Simulation summary

a-SiO2 with 4.1 surface OH sites per nm², band of the bend of OH bonded to Si (mixed with the motion of the slab's own bonds; the higher in wavenumber of 2 such; one mode per cell) at the reacting site before the step O-H* + SiHCl3 → O-SiHCl2* + HCl, 1.5 nm² supercell by PBEsol (remark: such values missed their lab check in r2SCAN+rVV10; one small patch, and a learned potential made the glass; less sure, as it couples to atoms that were held) -> harmonic wavenumber 852 cm-1